Computed values

Formula, Symmetry, Case, Method, Remark, Result
PdRuHf₂, Fm3̄m, -, HSE12, -, calculated energy gap 0.00 eV
AlCuPtTi, F4̄3m, -, r2SCAN, -, density 9.697 g/cc; mean nearest-neighbor separation 2.647 angstrom; a 6.113 angstrom; mean Pt-site bond distance (CN = 8) 2.647 angstrom
Zr4GeSi, I422, -3% biaxial strain in the (100) plane, HSE06, -, electronic density of states near the Fermi level (within about 0.2 eV) 0.356 states/eV per atom; strain-induced change in total energy 31.84 meV/atom; ⟨σ∥⟩ (tension positive) -9.134 GPa
Sn₃MoS₆Se₂, C2/m, -, AM05, doubtful: it includes the strain energy of another functional's geometry, ΔEf -0.33 eV/atom
SnZnNa₂Cl₆, R3, constrained to the Na₂CdSnCl₆ lattice, PET-MAD-S 1.6 (machine-learned potential), without LO-TO splitting, highest Γ-point phonon frequency 263 1/cm
BaSrGe, F-43m, -, PBEsol, -, ΔEf -0.48 eV/atom
SnAg₂Au, P4/mmm, -, HSE06, -, K0 88 GPa
ScAlO₃ (scandium aluminate), R3c, -, r²SCAN+D3(BJ), -, hole conductivity effective mass (directional harmonic mean) 1.128 m_0; highest Gamma-point phonon wavenumber of the calculated cell 730.8 1/cm
ordered Cs₀.₅K₀.₅H, R3m, -, r2SCAN, -, density 2.687 g/cc; mean nearest-neighbor separation 2.939 angstrom; a 4.138 angstrom; c-axis length 21.75 angstrom; mean Cs-site bond distance (CN = 6) 3.115 angstrom
ordered Cd₀.₇₅Zn₀.₂₅S₀.₇₅Se₀.₂₅, Pm, -, HSE06, -, Cd–neighbour distance averaged over the 4 closest atoms 2.567 angstrom
Cs₂Ge₂O₃, R3̄m, -, HSE06, -, electron effective mass 0.30 m_0
TlCdCsCl₆, P312, -, MACE-MPA-0 (machine-learned potential), -, volume 37.4 Å³/atom